First-principles data

Crystal	Symmetry	Case	Functional	Remark	Electron effective mass m* [m0]
NaC9H7O7	P-1	-0.5% uniaxial strain along [001]	DFT-PBEsol	doubtful: two programs disagree under PBEsol	6.66